| crystal | space group | system | method | remark | result |
|---|---|---|---|---|---|
| monoclinic Cu2Al3 (010) | C2/m | thickness t = 13.1 Å | PBEsol | - | DOS within ~0.2 eV of EF 0.343 states/eV per atom |
| rhombohedral CuAlAsI | R3m | - | PBE+D4 | - | DOS within ~0.2 eV of EF 0.357 states/eV per atom; Fermi-surface average of vF 7.250 10⁵ m/s |
| rhombohedral PtAu (10-10) | R-3m | thickness t = 6.5 Å | r2SCAN | - | DOS within ~0.2 eV of EF 0.805 states/eV per atom |
| monoclinic rhodium monosilicide (RhSi) | P21/c | - | SCAN | doubtful | DOS within ~0.2 eV of EF 0.080 states/eV per atom |
| fcc Ir | Fm-3m | (001) surface, 9.6 Å film | PBEsol | - | DOS within ~0.2 eV of EF 1.007 states/eV per atom |
| HfZrN | Pmn21 | (100) surface, 8.1 Å film | PBE | - | DOS within ~0.2 eV of EF 0.757 states/eV per atom |
| tetragonal Th2Cu (101) | I4/mcm | thickness t = 8.9 Å | r²SCAN+D3(BJ) | - | DOS within ~0.2 eV of EF 1.213 states/eV per atom |
| CuAl2-type Zr2Ni (101) | - | thickness t = 4.0 Å | PBEsol | - | DOS within ~0.2 eV of EF 1.204 states/eV per atom |
| hexagonal Ir3Pt (0001) | P63/mmc | thickness t = 6.7 Å | r2SCAN | - | DOS within ~0.2 eV of EF 1.536 states/eV per atom |
| hexagonal NiPt (11-20) | P-6m2 | thickness t = 8.0 Å | AM05 | - | DOS within ~0.2 eV of EF 1.659 states/eV per atom; spin polarization ratio near the Fermi energy -59.69 %; max. atomic spin moment ms 0.861 μ_B |
| trigonal Fe2Ni (10-11) | P-3m1 | thickness t = 4.0 Å | PBEsol | - | DOS within ~0.2 eV of EF 1.090 states/eV per atom; spin polarization ratio near the Fermi energy -69.85 %; max. atomic spin moment ms 2.722 μ_B |
| orthorhombic W2MoSi6 (100) | Fmmm | thickness t = 4.6 Å | PBE | - | DOS within ~0.2 eV of EF 0.566 states/eV per atom |
| tetragonal ordered Hf0.5Zr0.5N (110) | P4/mmm | thickness t = 6.8 Å | PBEsol | - | DOS within ~0.2 eV of EF 0.351 states/eV per atom |
| orthorhombic iron tetraboride (FeB4) | Pnnm | (010) facet, thickness t = 10.5 Å | LDA | - | DOS within ~0.2 eV of EF 0.312 states/eV per atom |
| CsCl-type TiRu | - | - | r2SCAN | - | DOS within ~0.2 eV of EF 0.232 states/eV per atom; Fermi-surface average of vF 6.952 10⁵ m/s |
| monoclinic Ni3Ga4 (110) | C2/m | thickness t = 10.9 Å | vdW-DF-C09 | - | DOS within ~0.2 eV of EF 0.510 states/eV per atom |
| orthorhombic Ta2WSi6 | C222 | - | PBEsol | - | DOS within ~0.2 eV of EF 0.289 states/eV per atom |
| orthorhombic HfTiN | Cmmm | - | revPBE | - | DOS within ~0.2 eV of EF 0.452 states/eV per atom |
| FeB-type zirconium monosilicide | - | - | rVV10 | - | DOS within ~0.2 eV of EF 0.257 states/eV per atom |
| tetragonal Ru3Ga (100) | I4/mmm | thickness t = 7.4 Å | r2SCAN | - | DOS within ~0.2 eV of EF 1.355 states/eV per atom |
| W3SiGe5 | Fmm2 | (010) surface, 7.1 Å film | PBE | - | DOS within ~0.2 eV of EF 0.661 states/eV per atom |
| CoNi2 | P-3m1 | (0001) surface, 6.0 Å film | LDA | - | DOS within ~0.2 eV of EF 1.428 states/eV per atom; spin polarization ratio near the Fermi energy -79.59 %; max. atomic spin moment ms 1.683 μ_B |
| hexagonal WCr2P3 (11-20) | P-6m2 | thickness t = 7.8 Å | r2SCAN | doubtful | DOS within ~0.2 eV of EF 1.001 states/eV per atom |
| trigonal Sc2VN3 (10-10) | P-3m1 | thickness t = 5.3 Å | r²SCAN+D3(BJ) | - | DOS within ~0.2 eV of EF 0.438 states/eV per atom |
| rhombohedral tantalum disulphide (TaS2) | R-3m | atomically thin sheet, thickness of 2 layers | PBEsol | - | DOS within ~0.2 eV of EF 0.485 states/eV per atom |
| orthorhombic Ru2Ir (100) | Immm | thickness t = 6.8 Å | r2SCAN | - | DOS within ~0.2 eV of EF 1.252 states/eV per atom |
| tetragonal rutile vanadium(IV) oxide (100) | - | thickness t = 11.3 Å | PBE | - | DOS within ~0.2 eV of EF 0.443 states/eV per atom; spin polarization ratio near the Fermi energy 90.78 %; max. atomic spin moment ms 1.278 μ_B |
| hexagonal Sb2InP3 | P-6m2 | - | PBE | - | DOS within ~0.2 eV of EF 0.369 states/eV per atom |
| Ti2ZrCN2 | I4mm | (110) surface, 8.7 Å film | r2SCAN | - | DOS within ~0.2 eV of EF 0.262 states/eV per atom |
| rhombohedral In4AlN2Sb3 | R3m | - | PBE | doubtful | DOS within ~0.2 eV of EF 0.217 states/eV per atom |
| PtCu2Al2 | - | (001)-oriented slab, thickness ≈ 13 Å, indexed as {110} in the underlying tetragonal cell | PBE | - | DOS within ~0.2 eV of EF 0.294 states/eV per atom |
| tetragonal NbNiAl2 | I-4m2 | - | PBEsol | - | DOS within ~0.2 eV of EF 0.872 states/eV per atom; Fermi-surface average of vF 2.959 10⁵ m/s |